DFT results

fcc Ca (Fm$\bar{3}$m, #225) / LDA (remark: doubtful: the average over energy may be far from the value at the Fermi level itself, and can even change the other way) / density of states within about 0.2 eV of the Fermi level: 1.250 states/eV per atom